DFT results

r2SCAN predicts that SnSc3 (Pm-3m, No. 221) has an unscreened Drude plasma energy of 3.05 eV, an energy of the lowest plasmon mode of 13.98 eV, a solar absorptance αs (opaque) of 50 %, a T_vis of a 10 nm film of 31 % and a mean imaginary dielectric constant ε₂ due to interband transitions at wavelengths of 800 to 2500 nm of 26.